DFT results

Compound; System; Functional; Remark; Stable charge with the Fermi level at the VBM of Si0.75Ge0.25 [e]; Stable charge with the Fermi level at the CBM of Si0.75Ge0.25 [e]
near-interface Si vacancy in SiO₂/Si₀.₇₅Ge₀.₂₅(110) with the Si₀.₇₅Ge₀.₂₅ strained to match Si; 2.6 Å into the Si0.75Ge0.25 from interface 2, at a site bonded to 2 Ge + 2 Si; HISS; "one site in one model; shallow levels aren't counted; includes a wider rearrangement of the stack"; 0.00; -2